First-principles data

Crystal, Symmetry, Functional, Remark, Result, expt.
monoclinic Dy2O3, -, r2SCAN meta-GGA, 4f levels left out, rate of change of the band gap with pressure 13.1 meV/GPa; theoretical band gap volume deformation potential -2.07 eV; theoretical aV (lowest direct gap) -1.82 eV; bulk modulus B 158 GPa, "Dy2O3 (Mn2O3 type, Ia-3): bulk modulus = 150.62 GPa (polycrystal, 298 K, adiabatic, resonance)"
SnN2S2, "C2/m, monoclinic", r2SCAN+rVV10, -, rate of change of the band gap with pressure 19.5 meV/GPa; theoretical band gap volume deformation potential -0.23 eV; theoretical aV (lowest direct gap) -0.46 eV; bulk modulus B 11.8 GPa, -
Ag2TeSeS2, "Cc, monoclinic", r2SCAN meta-GGA, -, rate of change of the band gap with pressure -197 meV/GPa; theoretical band gap volume deformation potential 4.80 eV; theoretical aV (lowest direct gap) 4.80 eV; bulk modulus B 24.4 GPa, -
BaMgSnTe3, P21/m, r2SCAN+rVV10, -, rate of change of the band gap with pressure -167 meV/GPa; theoretical band gap volume deformation potential 2.97 eV; theoretical aV (lowest direct gap) 2.46 eV; bulk modulus B 17.7 GPa, -
BeCdSe2, "I-42d, tetragonal", r2SCAN meta-GGA, -, rate of change of the band gap with pressure 53.3 meV/GPa; theoretical band gap volume deformation potential -3.39 eV; theoretical aV (lowest direct gap) -3.39 eV; bulk modulus B 63.5 GPa, -
Ti6Ca2O11N2, "Cm, monoclinic", r2SCAN meta-GGA, -, rate of change of the band gap with pressure 7.8 meV/GPa; theoretical band gap volume deformation potential -1.00 eV; theoretical aV (lowest direct gap) -0.56 eV; bulk modulus B 129 GPa, -
coulsellite (AlMg3CaNa3F14), -, r2SCAN meta-GGA, -, rate of change of the band gap with pressure 62.2 meV/GPa; theoretical band gap volume deformation potential -4.89 eV; theoretical aV (lowest direct gap) -4.89 eV; bulk modulus B 78.6 GPa, -
TiO2, "P3121, trigonal", r2SCAN meta-GGA, -, rate of change of the band gap with pressure 118 meV/GPa; theoretical band gap volume deformation potential -0.93 eV; theoretical aV (lowest direct gap) -0.93 eV; bulk modulus B 7.9 GPa, "TiO2 (rutile, P42/mnm): pressure slope of the gap = 11.7 meV/GPa (298 K, direct forbidden edge), bulk modulus = 206 GPa"
Hf2ON2, "P1, triclinic", r2SCAN meta-GGA, -, rate of change of the band gap with pressure -5.5 meV/GPa; theoretical band gap volume deformation potential 1.23 eV; theoretical aV (lowest direct gap) 0.72 eV; bulk modulus B 225 GPa, -
PdB2O4, "I-42d, tetragonal", r2SCAN meta-GGA, -, rate of change of the band gap with pressure 15.2 meV/GPa; theoretical band gap volume deformation potential -3.11 eV; theoretical aV (lowest direct gap) -3.38 eV; bulk modulus B 204 GPa, -
K2H4TeO6, C2/c, r2SCAN+rVV10, -, rate of change of the band gap with pressure 70.8 meV/GPa; theoretical band gap volume deformation potential -2.51 eV; theoretical aV (lowest direct gap) -2.55 eV; bulk modulus B 35.4 GPa, -
SrGeIrO6, "P-31c, trigonal", r2SCAN meta-GGA, -, rate of change of the band gap with pressure -4.4 meV/GPa; theoretical band gap volume deformation potential 0.45 eV; theoretical aV (lowest direct gap) 0.11 eV; volume scaling exponent of the magnetic moment 0.05; bulk modulus B 103 GPa, -
MnS2O8, "C2/m, monoclinic", r2SCAN+U+rVV10, -, rate of change of the band gap with pressure 20.2 meV/GPa; theoretical band gap volume deformation potential -0.33 eV; theoretical aV (lowest direct gap) -0.76 eV; volume scaling exponent of the magnetic moment 0.10; bulk modulus B 16.5 GPa, -
defect stannite Ga2ZnS4, -, r2SCAN meta-GGA, -, rate of change of the band gap with pressure 65.5 meV/GPa; theoretical band gap volume deformation potential -3.46 eV; theoretical aV (lowest direct gap) -3.46 eV; bulk modulus B 52.8 GPa, -
BiAsO4, Cmcm, r2SCAN meta-GGA, -, rate of change of the band gap with pressure -14.5 meV/GPa; theoretical band gap volume deformation potential 0.78 eV; theoretical aV (lowest direct gap) -1.45 eV; bulk modulus B 53.7 GPa, -
SnCaBa2S4, "P2/m, monoclinic", r2SCAN+rVV10, -, rate of change of the band gap with pressure -110 meV/GPa; theoretical band gap volume deformation potential 5.86 eV; theoretical aV (lowest direct gap) 1.99 eV; bulk modulus B 53.0 GPa, -
Cu3PS4, "Pmn21, orthorhombic", r2SCAN meta-GGA, -, rate of change of the band gap with pressure 20.9 meV/GPa; theoretical band gap volume deformation potential -1.83 eV; theoretical aV (lowest direct gap) -4.21 eV; bulk modulus B 87.6 GPa, -
6H-CdI2, "P3m1, trigonal", r2SCAN+rVV10, -, rate of change of the band gap with pressure -67.8 meV/GPa; theoretical band gap volume deformation potential 1.17 eV; theoretical aV (lowest direct gap) 0.97 eV; bulk modulus B 17.3 GPa, CdI2 (phase not stated): bulk modulus = 17.4 GPa
K4GeO4, "P-1, triclinic", r2SCAN meta-GGA, -, rate of change of the band gap with pressure 109 meV/GPa; theoretical band gap volume deformation potential -4.33 eV; theoretical aV (lowest direct gap) -4.73 eV; bulk modulus B 39.6 GPa, -
AuRb2As, "Cmcm, orthorhombic", r2SCAN+rVV10, -, rate of change of the band gap with pressure -46.1 meV/GPa; theoretical band gap volume deformation potential 0.99 eV; theoretical aV (lowest direct gap) 0.99 eV; bulk modulus B 21.6 GPa, -
Cu5LaBa2S6, "C2/m, monoclinic", r2SCAN meta-GGA, -, rate of change of the band gap with pressure -28.5 meV/GPa; theoretical band gap volume deformation potential 1.60 eV; theoretical aV (lowest direct gap) 1.16 eV; bulk modulus B 56.3 GPa, -
Cu2Y2O5, "Pna21, orthorhombic", r2SCAN meta-GGA, -, rate of change of the band gap with pressure 4.7 meV/GPa; theoretical band gap volume deformation potential -0.60 eV; theoretical aV (lowest direct gap) -0.50 eV; volume scaling exponent of the magnetic moment 0.08; bulk modulus B 129 GPa, -
vacancy-ordered double perovskite K2PdCl6, Fm-3m, r2SCAN meta-GGA, -, rate of change of the band gap with pressure -103 meV/GPa; theoretical band gap volume deformation potential 1.83 eV; theoretical aV (lowest direct gap) 1.77 eV; bulk modulus B 17.7 GPa, -
GaZnCuSe3, "Cm, monoclinic", r2SCAN meta-GGA, -, rate of change of the band gap with pressure 62.5 meV/GPa; theoretical band gap volume deformation potential -4.22 eV; theoretical aV (lowest direct gap) -4.22 eV; bulk modulus B 67.5 GPa, -
SbNSe, "P21/c, monoclinic", r2SCAN+rVV10, -, rate of change of the band gap with pressure -246 meV/GPa; theoretical band gap volume deformation potential 1.45 eV; theoretical aV (lowest direct gap) 2.32 eV; bulk modulus B 5.9 GPa, -
BaLa2Te4, Cmcm, r2SCAN+rVV10, -, rate of change of the band gap with pressure -76.4 meV/GPa; theoretical band gap volume deformation potential 2.98 eV; theoretical aV (lowest direct gap) 2.76 eV; bulk modulus B 39.0 GPa, -
C6H6BBrO2, P-1, r2SCAN+rVV10, -, rate of change of the band gap with pressure -116 meV/GPa; theoretical band gap volume deformation potential 1.32 eV; theoretical aV (lowest direct gap) 1.65 eV; bulk modulus B 11.4 GPa, -
TiTe5, "Cm, monoclinic", r2SCAN+rVV10, -, rate of change of the band gap with pressure -80.5 meV/GPa; theoretical band gap volume deformation potential 1.71 eV; theoretical aV (lowest direct gap) 0.26 eV; bulk modulus B 21.3 GPa, -
PdZnAgF6, "C2/c, monoclinic", r2SCAN meta-GGA, -, rate of change of the band gap with pressure -72.9 meV/GPa; theoretical band gap volume deformation potential 3.26 eV; theoretical aV (lowest direct gap) 3.18 eV; volume scaling exponent of the magnetic moment -0.61; bulk modulus B 44.7 GPa, -
NaSr3Y(PO4)3F, P-3, r2SCAN meta-GGA, -, rate of change of the band gap with pressure 73.6 meV/GPa; theoretical band gap volume deformation potential -6.03 eV; theoretical aV (lowest direct gap) -6.05 eV; bulk modulus B 81.9 GPa, -
HfGeTe4, "Cmc21, orthorhombic", r2SCAN+rVV10, -, rate of change of the band gap with pressure -86.5 meV/GPa; theoretical band gap volume deformation potential 2.24 eV; theoretical aV (lowest direct gap) 2.78 eV; bulk modulus B 25.9 GPa, -
C13H8AgF3N4O3S2, "P-1, triclinic", r2SCAN+rVV10, -, rate of change of the band gap with pressure -58.1 meV/GPa; theoretical band gap volume deformation potential 0.90 eV; theoretical aV (lowest direct gap) 0.81 eV; bulk modulus B 15.5 GPa, -